1. NaCaBN2 (#119): PET-OMAD-S (machine-learned potential) lowest zone-center optical phonon frequency (negative if imaginary) 126.3 cm⁻¹
2. K3AlP2 (#72): DFT (PBEsol) lowest zone-center optical phonon frequency (negative if imaginary) 65.59 cm⁻¹
3. K2AgIrCl6 (#164): PET-OMat-S (machine-learned potential) compression modulus 11 GPa
4. InGa3Sb3As (#156): PET-OMat-S (machine-learned potential) average lattice thermal conductivity at room temperature 5.534 W/m-K, phonon thermal conductivity κph in the plane normal to c at room temperature 6.227 W/m-K, c-axis phonon thermal conductivity κph at room temperature 4.149 W/m-K, average κL at room temperature (isotopically pure) 5.581 W/m-K